Simulation summary

When the Al2NP (11-20) surface [P3m1] (8.7 Å film) is calculated with r²SCAN (remark: doubtful: it includes the strain energy of another functional's geometry), the E_surf is 0.40 J m-2.